Formula; System; Method; Remark; Result
hydroxylated monoclinic HfO2(-111), with 2.3 terminal OH and 2.3 bridging OH per nm²; "Cl atom (bonded to W, and to Hf of the surface; one of 3 alike) of intact adsorbed WCl6, coverage 0.76 per nm²"; r2SCAN ΔSCF on r2SCAN+rVV10 geometries; "not checked against measurements; at best metastable, as a reacted form is lower; a bond of the surface opens"; "Cl 2p3/2 XPS chemical shift referenced to the Cl atom bonded to W in the free WCl₆ molecule -1.77 eV; Cl 2p3/2 BE shift, initial-state part (reference: Cl bonded to W in gas-phase WCl₆) -0.76 eV; final-state effect on the Cl 2p3/2 core-electron binding energy shift from Cl bonded to W in gaseous WCl₆ -1.01 eV"
hydroxylated wurtzite ZnO(0001) (5.6 bridging OH/nm²); "Cl atom (bonded to Si; one of 2 alike) of intact adsorbed SiHCl3, adsorbed at an areal density of 0.92/nm²"; r2SCAN ΔSCF on r2SCAN+rVV10 geometries; "not checked against measurements; the slab has an unscreened polarization field; at best metastable, as a reacted form is lower; a bond of the surface opens"; "Cl 2p3/2 XPS chemical shift referenced to the Cl atom bonded to Si in the free SiHCl₃ molecule -4.00 eV; Cl 2p3/2 BE shift, initial-state part (reference: Cl bonded to Si in gas-phase SiHCl₃) -2.26 eV; final-state effect on the Cl 2p3/2 core-electron binding energy shift from Cl bonded to Si in gaseous SiHCl₃ -1.74 eV"